crystal  space group  method  density of states within about 0.4 eV of the Fermi level [states/eV per atom]
β-tin Si  I41/amd  DFT-PBE  0.327